RPBE + transition-state theory with a kT/h prefactor gives a Si dangling bond (backed by two Si and one Ge, a centre of the Pb family) near the interface of SiO$_2$/Si$_{0.75}$Ge$_{0.25}$(001) interface with the Si$_{0.75}$Ge$_{0.25}$ strained to Si (0.9 Å into the Si0.75Ge0.25 from interface 1, total charge 0, reaction: Si-H + HCl → Si-Cl + H2) (remark: one path at one site in one model; not checked against measurements) an order of magnitude, log10(k/s⁻¹), of the forward rate with zero-point vibrational energy correction at 125 °C of 3.5, an order of magnitude, log10(k/s⁻¹), of the forward rate with zero-point vibrational energy correction at 400 °C of 7.6, a log10 of the reverse-reaction rate per second with zero-point vibrational energy correction, 125 °C of -7.7 and a log10 of the reverse-reaction rate per second with zero-point vibrational energy correction, 400 °C of 1.0. RPBE predicts that a Si DB with three Si nearest neighbours near the interface of Si(001)/SiO$_2$/HfO$_2$ (0.6 Å into the Si from interface 4, the lower (001) face of Si against SiO2, total charge 0, reaction: Si• + H2 → Si-H + H) (remark: one path at one site in one model; the released atom ends up bonded, not free; an end point may not be fully relaxed; the path dips below its end; the same calculation in HSE06 missed its lab check) has an energy of the final state with respect to the neutral dangling bond plus free H$_2$ of 0.92 eV. LDA + Kubo-Greenwood on PBEsol geometries predicts that randomly placed interstitial O atoms in NiSi (Pnma) (6.2 defects per 100 lattice sites, static lattice, directionally averaged) (remark: not checked against measurements; a cell changed shape, which a film might not allow; not fully relaxed) has a residual electrical resistivity of 113 μΩ·cm and a ρ$_{res}$/c (c = defect concentration) of 18 μΩ cm per % of sites. harmonic transition-state theory on r2SCAN+rVV10//rev-vdW-DF2 gives decomposition of adsorbed CHOH to adsorbed CH and adsorbed OH on the Ir(211) surface (remark: the same calculation in rev-vdW-DF2 missed its lab check on barriers) a log10 of the forward rate constant in s⁻¹ at 200 °C of 4.2, a log10 of the forward rate constant in s⁻¹ at 300 °C of 5.6, a log10 of the forward rate constant in s⁻¹ at 400 °C of 6.6 and a log10 of the reverse rate constant in s⁻¹ at 300 °C, per site at unit coverages of -1.8. LAK on r2SCAN geometries gives an O atom (bonded to 3 In; 2.87 Å from the defect) at an O vacancy (charge 0; the missing O was bonded to 4 In; nearest metals In at 2.0 Å, In at 2.0 Å, In at 2.5 Å, In at 3.0 Å and Zn at 3.4 Å) in amorphous oxide with a metal composition of In:Ga:Zn = 10:1:1 (remark: such values missed their lab check; a learned potential made the glass; it may ionize in a larger cell) a ¹⁷O quadrupole coupling C_Q (eQV_zz/h) of 4.62 MHz. LAK on r2SCAN geometries predicts that a Zn atom (bonded to 4 O; 3.60 Å from the defect) at an O vacancy (charge 0; the missing O was bonded to 1 Ga and 2 Zn; nearest metals Zn at 1.8 Å, Zn at 2.4 Å, Ga at 3.5 Å, Zn at 3.6 Å and Zn at 3.6 Å) in amorphous InGaZnO4 (remark: such values missed their lab check; a learned potential made the glass; it may ionize in a larger cell; includes a lasting rearrangement of the glass; the sign means little, as η is near 1) has a ⁶⁷Zn quadrupole coupling C_Q (eQV_zz/h) of 43.1 MHz. r2SCAN + Boltzmann transport gives 9R Li a ρ$_{ph}$ along the a axis at 295 K of 9.33 μΩ·cm, a c-axis phonon-limited resistivity at 295 K of 8.80 μΩ·cm and an average electrical resistivity over crystal directions at 295 K, phonon scattering only of 9.15 μΩ·cm. DFT (r2SCAN) gives an O atom (bonded to 2 In and 2 Zn; 3.90 Å from the defect) at interstitial H (charge -1; as H on metal; nearest metals Ga at 1.6 Å, Zn at 1.9 Å, Zn at 2.3 Å, In at 3.0 Å and Zn at 3.2 Å) in amorphous In-Ga-Zn oxide (In:Ga:Zn = 1:1:2) (remark: such values missed their lab check; a learned potential made the glass; usually not the lowest form at this charge; includes a lasting rearrangement of the glass) a ¹⁷O quadrupole coupling C_Q (eQV_zz/h) of 2.98 MHz and an EFG asymmetry parameter η of 0.17. ωB97M-V//ωB97X-D3(BJ) gives the abstraction reaction RuCl2(CO)3 + H → RuCl(CO)3 + HCl in the gas phase an Eckart tunneling correction factor for the highest transition state at 100 °C of 1, an Eckart tunneling correction factor for the highest transition state at 200 °C of 1, an Eckart tunneling correction factor for the highest transition state at 300 °C of 1 and an Eckart tunneling correction factor for the highest transition state at 400 °C of 1. PBEsol + Landauer transport predicts that boron at a Σ13 (431)[$\bar{1}$11] symmetrical tilt grain boundary in body-centered cubic molybdenum (solute in interstitial positions, 3.95 per nm² of boundary area) (remark: the same calculation in r2SCAN missed its lab check on pure metals' clean boundaries; the solute changed the boundary's structure; may not be converged) has an added area-specific resistance vs. the undoped boundary of -0.021 fΩ m², an ASR (area-specific resistance) of 0.750 fΩ m², a mean electron reflection probability of 47.9 % and a conductance per area from the Landauer formula of 0.6384 ×10¹⁵ S/m². harmonic transition-state theory on optB88-vdW//rev-vdW-DF2 predicts that Mo(NH$_2$)Br$_3$* dissociation to MoBr$_3$* + NH$_2$* on β-Mo$_2$N(001) (Mo/N termination) (remark: the same calculation in rev-vdW-DF2 missed its lab check on barriers; a reactant or product has no intact minimum; further bonds break past the saddle) has a log10 of the forward rate constant in s⁻¹ at 200 °C of 2.6, a log10 of the forward rate constant in s⁻¹ at 300 °C of 4.4 and a log10 of the forward rate constant in s⁻¹ at 400 °C of 5.7. hybrid DFT (HSE06) gives interstitial F (F$_\text{i}$) in monoclinic HfO$_2$ (total spin moment of 1 μB in the 0 charge state and 0 μB in the -1 charge state, with a metastable structure in the 0 charge state) (remark: the host also self-traps holes; from an extrapolated curve; such barriers missed their lab check, and real ones can be far lower) a classical barrier for hole capture at charge state -1 (configuration-coordinate diagram) of 0.01 eV and a Marcus barrier for hole capture in charge state -1 of 0.02 eV. r2SCAN-D4//rev-vdW-DF2 predicts that solid Al(tmeda)H3 (1D chain structure, P21/c, 4 f.u. per primitive cell) (remark: the same calculation in rev-vdW-DF2 missed its lab check on differences between like compounds; melting and decomposition are ignored; this method overstates metal-organics' vapor pressures, on average over tenfold) has a decimal logarithm of the saturated vapour pressure in Pa at 25 °C of -2.1, a decimal logarithm of the saturated vapour pressure in Pa at 75 °C of 0.5, a decimal logarithm of the saturated vapour pressure in Pa at 125 °C of 2.6, a decimal logarithm of the saturated vapour pressure in Pa at 175 °C of 4.1 and a sublimation temperature at 1 Torr vapor pressure of 386 K. RPBE//rev-vdW-DF2 gives the HBr(a) → Br(a) + H(a) step on a hexagonal MoSi$_2$(10$\bar{1}$1) slab terminated by Si (remark: not checked against measurements; the surface itself rearranges) a ΔE$_{rxn}$ (species adsorbed separately) of -1.29 eV. ωB97M-V//ωB97X-D3(BJ) predicts that the gas-phase ion-pair formation e⁻ + ZrCl3(acac) → ZrCl3⁺ + acac⁻ + e⁻ (acac: acetylacetonato) (remark: not checked against measurements) has a reaction threshold energy from thermochemistry at 0 K of 10.31 eV. PBEsol with a finer k-mesh on r2SCAN+rVV10 geometries predicts that a shorted capacitor of wurtzite Al0.67Sc0.33N (0001) between Al(111) electrodes (8 cation planes thick, ordered alloy with zigzag chains of the rarer cation, fcc Al strained to fit the film, abrupt single-domain model, with 1 N added for each outermost cation at its top interface, polarized toward the top interface) (remark: the same calculation in HSE06 missed its lab check; an electrode reconstructed; a band edge is near the Fermi level in r2SCAN+rVV10, so carriers may spill into the film) has an electron barrier height for polarization directed away from the interface of 0.54 eV, an n-type Schottky barrier with polarisation pointing towards the interface of -0.11 eV, a φ$_{Bp}$ at the interface where P points from the electrode into the film of 2.14 eV and a hole barrier height for polarization directed toward the interface of 2.78 eV.